First-principles data

According to r2SCAN meta-GGA, iridium-193 Mössbauer spectra of YIr2Ga5 (space group Immm) has an Ir IS vs. Ir metal of 0.55 mm/s.